Computed values

Sc4IrPd3 in P4/mmm by vdW-DF3-opt1 -> ΔH_f -0.98 eV per atom
Cd2HgAsI3 in Pm by DFT (PBEsol) (remark: doubtful) -> average high-frequency dielectric constant 6.963, polarization-averaged long-wavelength refractive index 2.639